Computed values

Crystal	Space group	Case	Method	Result
lanthanum aluminum oxide La6Al2O	Fm-3m	+0.75% uniaxial strain along [110]	HISS	density of states within about 0.2 eV of the Fermi energy 0.713 states/eV per atom; strain energy 0.346 meV atom⁻¹; longitudinal stress in uniaxial tension (+) or compression (−) 0.508 GPa
CdRhPdZn	F-43m	-	LDA (VWN)	density of states within about 0.2 eV of the Fermi energy 0.238 states/eV per atom; avg. Fermi velocity vF 7.556 10⁵ m/s
intermetallic MgLaYAl	F-43m	-	PBEsol	density of states within about 0.2 eV of the Fermi energy 0.701 states/eV per atom; avg. Fermi velocity vF 2.733 10⁵ m/s; arithmetic mean of the Voigt and Reuss shear moduli 32.50 GPa; Young's modulus (Voigt–Reuss–Hill average) 80.35 GPa; C11 71.77 GPa; C12 40.24 GPa
palladium iridium germanide PdIrGe	P4/nmm	-	MS-PBEl	density of states within about 0.2 eV of the Fermi energy 0.657 states/eV per atom
1T-titanium disulfide	P-3m1	-1% uniaxial strain along [11-20]	AM05	density of states within about 0.2 eV of the Fermi energy 0.171 states/eV per atom; avg. Fermi velocity vF 2.859 10⁵ m/s
intermetallic TaCr2Mn	F-43m	-	LAK	density of states within about 0.2 eV of the Fermi energy 0.413 states/eV per atom; avg. Fermi velocity vF 2.677 10⁵ m/s
CsIn2	Imma	-	HSE06	density of states within about 0.2 eV of the Fermi energy 0.699 states/eV per atom
intermetallic Ti6ZnGa	Pm-3	-	BEEF-vdW	density of states within about 0.2 eV of the Fermi energy 0.871 states/eV per atom
ordered Sn0.375Ge0.625	P-4m2	+1.5% biaxial strain in the (110) plane	rSCAN	density of states within about 0.2 eV of the Fermi energy 0.037 states/eV per atom
SrPt2SiAl	I-4m2	-	HSE03	density of states within about 0.2 eV of the Fermi energy 0.433 states/eV per atom
vanadium boride V3B4	Immm	-	PBEsol	density of states within about 0.2 eV of the Fermi energy 0.402 states/eV per atom
CaPtSiN	P4/nmm	-	HSE06	density of states within about 0.2 eV of the Fermi energy 0.154 states/eV per atom; arithmetic mean of the Voigt and Reuss shear moduli 62.08 GPa; Young's modulus (Voigt–Reuss–Hill average) 161.5 GPa; C11 193.6 GPa; C12 107.8 GPa; C13 88.53 GPa
strontium magnesium platinum germanide SrMgPtGe2	I-4m2	+1.5% biaxial strain in the (001) plane	PBEsol	density of states within about 0.2 eV of the Fermi energy 0.356 states/eV per atom; strain energy 3.574 meV atom⁻¹; avg. in-plane stress (+ = tension) 1.745 GPa
intermetallic MgSc2In	Cmcm	-	r²SCAN+rVV10+SOC	density of states within about 0.2 eV of the Fermi energy 0.705 states/eV per atom
intermetallic Mg2LaCu2	I4/mmm	on the lattice of Mg2LaPt2	r2SCAN	density of states within about 0.2 eV of the Fermi energy 0.608 states/eV per atom; Drude ħω_p (rms average over x, y and z) 5.404 eV; ωp (basal plane) 5.458 eV; c-axis Drude plasma frequency 5.293 eV; ρ0λ averaged over transport directions 10.82 10⁻¹⁶ Ω m²; ρλ perpendicular to the c-axis 10.89 10⁻¹⁶ Ω m²
Zn2PSe4	I-42m	-	HSE06	density of states within about 0.2 eV of the Fermi energy 0.380 states/eV per atom
niobium boride NbB4	Immm	on the lattice of CrB4	AM05	density of states within about 0.2 eV of the Fermi energy 0.235 states/eV per atom
intermetallic Nb4Au	I4/m	-	LDA	density of states within about 0.2 eV of the Fermi energy 0.962 states/eV per atom
Ni2CuMg3	P-3m1	-	LDA	density of states within about 0.2 eV of the Fermi energy 0.453 states/eV per atom
intermetallic Nb2CrZn	P4/mmm	-	r2SCAN	density of states within about 0.2 eV of the Fermi energy 0.440 states/eV per atom
aluminum boride AlB	R-3m	on the lattice of MgB	PBEsol	density of states within about 0.2 eV of the Fermi energy 0.222 states/eV per atom; avg. Fermi velocity vF 12.33 10⁵ m/s
yttrium hafnium nitride Y2HfN	Immm	-	r2SCAN	density of states within about 0.2 eV of the Fermi energy 0.667 states/eV per atom; avg. Fermi velocity vF 2.986 10⁵ m/s
intermetallic Zr7Cr	Cmmm	on the lattice of Ta7Cr	HSE06	density of states within about 0.2 eV of the Fermi energy 0.861 states/eV per atom
TaTiCN	R3m	-	r2SCAN	density of states within about 0.2 eV of the Fermi energy 0.327 states/eV per atom; avg. Fermi velocity vF 6.750 10⁵ m/s; Drude ħω_p (rms average over x, y and z) 6.800 eV; ωp (basal plane) 7.498 eV; c-axis Drude plasma frequency 5.126 eV; ρ0λ averaged over transport directions 8.377 10⁻¹⁶ Ω m²
ordered ScP0.25As0.75	Cmmm	-	WC	density of states within about 0.2 eV of the Fermi energy 0.137 states/eV per atom
intermetallic ScRhFeCd	F-43m	-	PBEsol+SOC	density of states within about 0.2 eV of the Fermi energy 1.631 states/eV per atom; largest on-site spin moment 2.254 μB; maximum absolute site-resolved orbital moment m_orb 0.189 μB
ScIr2Ga4	R-3m	-	PBEsol	density of states within about 0.2 eV of the Fermi energy 0.458 states/eV per atom; arithmetic mean of the Voigt and Reuss shear moduli 42.81 GPa; Young's modulus (Voigt–Reuss–Hill average) 117.5 GPa; C11 242.3 GPa; C12 149.9 GPa; C13 90.03 GPa
BaZn	P4/mmm	on the lattice of BaMg	MS1	density of states within about 0.2 eV of the Fermi energy 0.857 states/eV per atom; avg. Fermi velocity vF 5.410 10⁵ m/s
zirconium molybdenum boride ZrMo3B4	Pmm2	-	WC	density of states within about 0.2 eV of the Fermi energy 0.381 states/eV per atom
Nb6NiGa	Pm-3	-	HSE03	density of states within about 0.2 eV of the Fermi energy 1.249 states/eV per atom
intermetallic Mn5Al3	Im-3m	-	PBEsol	density of states within about 0.2 eV of the Fermi energy 1.013 states/eV per atom; spin polarisation of the electronic states near the Fermi level -6.12 %; arithmetic mean of the Voigt and Reuss shear moduli 74.39 GPa; Young's modulus (Voigt–Reuss–Hill average) 195.9 GPa; C11 213.3 GPa; C12 160.6 GPa
titanium niobium molybdenum silicide TiNbMoSi5	P4/mmm	on the lattice of TiNbMoAl5	r2SCAN	density of states within about 0.2 eV of the Fermi energy 0.958 states/eV per atom